Computed values

| Crystal | Case | Functional | Remark | Result |
|---|---|---|---|---|
| C interstitial at the asymmetric Σ23 (5 -14 3)/(-5 -13 6) grain boundary in bcc Mo (40.5° misorientation) | site ranked 34 of 82 by stability with a machine-learned interatomic potential (1 = most stable), 0.66 solute atoms/nm² | LAK + Landauer transport | the same calculation in r2SCAN missed its lab check on pure metals' clean boundaries | change in specific resistance relative to the clean grain boundary 0.070 fΩ m²; AR 1.05 fΩ m²; ⟨R⟩ for electrons impinging from the (5 -14 3) grain 55.4 %; ⟨R⟩ for electrons impinging from the (-5 -13 6) grain 54.7 %; G/A (Landauer) 0.5268 ×10¹⁵ S/m² |
| Ta at the symmetric (11-21)[1-100] tilt GB in Ru (hcp) | replacing Ru, 1.19 solute atoms per nm² | r2SCAN + Landauer transport | this method missed its lab check on pure metals' clean boundaries; may not be converged | change in specific resistance relative to the clean grain boundary 0.061 fΩ m²; AR 0.457 fΩ m²; ⟨R⟩, average electron reflection probability 41.7 %; G/A (Landauer) 0.9127 ×10¹⁵ S/m² |
| fluorine at the Σ5 [001](210) symmetrical tilt grain boundary in fcc copper | replacing Cu, 3.5 solute atoms per nm² | LAK + Landauer transport | the same calculation in r2SCAN missed its lab check on pure metals' clean boundaries | change in specific resistance relative to the clean grain boundary 0.428 fΩ m²; AR 0.574 fΩ m²; ⟨R⟩, average electron reflection probability 39.9 %; G/A (Landauer) 0.6941 ×10¹⁵ S/m² |